DFT results

one S atom filling a single Si vacancy 4.4 Å beneath the Co/Si-terminated (100) facet of CoSi was studied in BEEF-vdW on rescaled rev-vdW-DF2 geometries (remark: the same calculation in rev-vdW-DF2 missed its lab check on pure metals; the clean slab may be magnetic), where its E_sub (S from H2S(g) − H2(g), Si to Si(s)) equals 2.19 eV. the Si-terminated (021) surface of C49-TiSi2 containing one F-on-Ti point defect at a depth of 1.3 Å (axes a < c < b, F relaxes off the site) was studied in r2SCAN+rVV10 on rescaled rev-vdW-DF2 geometries (remark: the same calculation in rev-vdW-DF2 missed its lab check on pure metals; the real surface would probably be partly covered by its own adatoms; a host atom moved far off its site; metastable, as the impurity lies lower away from the site), where its substitution energy ΔE_sub (F source: HF gas minus 0.5 H2, Ti sink: solid Ti) equals 2.45 eV and its energy change on moving the impurity to this site from an equivalent site 4.5 Å below the surface equals -1.87 eV. substitutional C on one Al site 5.3 Å below the Al-terminated Al3Ta(110) surface (structural relaxation displaces carbon from the site) was studied in r2SCAN+rVV10 on rescaled rev-vdW-DF2 geometries (remark: the same calculation in rev-vdW-DF2 missed its lab check on pure metals), where its substitution energy of C for Al (C referenced to gas-phase CH4 minus 2 H2, Al to solid Al) equals 4.27 eV. F substituting for one Ru atom at a depth of 3.0 Å in Ru(10-10) was studied in BEEF-vdW on rescaled rev-vdW-DF2 geometries (remark: the same calculation in rev-vdW-DF2 missed its lab check on pure metals), where its substitution energy ΔE_sub (F source: HF gas minus 0.5 H2, Ru sink: solid Ru) equals 4.33 eV and its energy change on moving the impurity to this site from an equivalent site 4.6 Å below the surface equals 0.01 eV. Within RPBE on rescaled rev-vdW-DF2 geometries, Al-terminated θ-CuAl2(001) with one Cu atom 3.5 Å below the surface replaced by Ta (remark: the same calculation in rev-vdW-DF2 missed its lab check on pure metals; a whole plane shifted sideways, so it may depend on the slab's size) is found to have an E_sub (Ta replacing Cu, solid Ta and Cu as references) of 1.79 eV. substitutional As on one Si site 3.0 Å below the Si-terminated NiSi2(111) surface was studied in BEEF-vdW on rescaled rev-vdW-DF2 geometries (remark: the same calculation in rev-vdW-DF2 missed its lab check on pure metals), where its substitutional impurity formation energy (μ_As set by gaseous AsH3 minus 3/2 H2, μ_Si by bulk solid Si) equals 0.14 eV and its energy change on moving the impurity to this site from an equivalent site 4.6 Å below the surface equals 0.02 eV. Within BEEF-vdW on rescaled rev-vdW-DF2 geometries, F in place of one W atom 3.1 Å below the Si-terminated tetragonal WSi2(112) surface (F relaxes off the site) (remark: the same calculation in rev-vdW-DF2 missed its lab check on pure metals) is found to have a substitution energy ΔE_sub (F source: HF gas minus 0.5 H2, W sink: solid W) of 3.27 eV and an energy change on moving the impurity to this site from an equivalent site 5.1 Å below the surface of -0.71 eV. a single Si-for-Ni substitution 0.5 Å deep in the Ni/Si-terminated NiSi(111) slab (b < a < c setting) was studied in r2SCAN+rVV10 on rescaled rev-vdW-DF2 geometries (remark: the same calculation in rev-vdW-DF2 missed its lab check on pure metals; a host atom moved far off its site), where its reaction energy for substituting Si for Ni, consuming solid Si and forming ferromagnetic solid Ni equals 0.88 eV and its energy change on moving the impurity to this site from an equivalent site 4.0 Å below the surface equals -1.64 eV. Within r2SCAN+rVV10 on rescaled rev-vdW-DF2 geometries, Mg_Ta in TaSi2(10-12) (Si-terminated, site depth 0.8 Å) (remark: the same calculation in rev-vdW-DF2 missed its lab check on pure metals) is found to have an E_sub (Mg replacing Ta, solid Mg and Ta as references) of 1.04 eV and an energy change on moving the impurity to this site from an equivalent site 4.2 Å below the surface of -2.01 eV. Within RPBE on rescaled rev-vdW-DF2 geometries, W_Co in CoSi2(110) (Co/Si-terminated, site depth 1.9 Å) (remark: the same calculation in rev-vdW-DF2 missed its lab check on pure metals) is found to have a reaction energy for substituting W for Co, consuming solid W and forming ferromagnetic solid Co of 2.46 eV. substitutional copper on an tantalum site in a-Ru50Ta50 (site-averaged) was studied in RPBE on r2SCAN geometries (remark: not checked against measurements; a learned potential made the glass; only 2 sites gave a value), where its substitution energy relative to bulk Cu and bulk Ta equals 0.89 eV. Within BEEF-vdW on rescaled rev-vdW-DF2 geometries, substitutional P on one Si site 2.5 Å below the Si-terminated (112) surface of tetragonal MoSi2 (remark: the same calculation in rev-vdW-DF2 missed its lab check on pure metals) is found to have a substitutional impurity formation energy (μ_P set by gaseous PH3 minus 3/2 H2, μ_Si by bulk solid Si) of -0.11 eV and an energy change on moving the impurity to this site from an equivalent site 4.4 Å below the surface of -0.02 eV. Within rev-vdW-DF2, Ag substituting for one W atom at a depth of 2.2 Å in W(110) (remark: this method missed its lab check on pure metals) is found to have an E_sub (Ag replacing W, solid Ag and W as references) of 2.37 eV and an energy change on moving the impurity to this site from an equivalent site 4.4 Å below the surface of -0.01 eV. substitutional Sn on one Si site 5.1 Å below the Si-terminated PtSi(011) surface (b < a < c setting) was studied in RPBE on rescaled rev-vdW-DF2 geometries (remark: the same calculation in rev-vdW-DF2 missed its lab check on pure metals), where its formation energy of substitutional Sn on the Si site (relative to bulk solid α-Sn and Si) equals 0.99 eV. Within r2SCAN+rVV10 on rescaled rev-vdW-DF2 geometries, one C atom filling a single Rh vacancy 2.3 Å beneath the Al/Rh-terminated (110) facet of RhAl (structural relaxation displaces carbon from the site) (remark: the same calculation in rev-vdW-DF2 missed its lab check on pure metals; metastable, as the impurity lies over 1 eV lower away from the site) is found to have a substitution energy of C for Rh (C referenced to gas-phase CH4 minus 2 H2, Rh to solid Rh) of 6.79 eV and an energy change on moving the impurity to this site from an equivalent site 4.3 Å below the surface of -0.40 eV. Within r2SCAN+rVV10 on rescaled rev-vdW-DF2 geometries, Ru in place of one Si atom in the top plane of the Ru/Si-terminated CsCl-type RuSi(110) surface (remark: the same calculation in rev-vdW-DF2 missed its lab check on pure metals) is found to have an E_sub (Ru replacing Si, solid Ru and Si as references) of 2.61 eV and an energy change on moving the impurity to this site from an equivalent site 4.2 Å below the surface of -0.48 eV.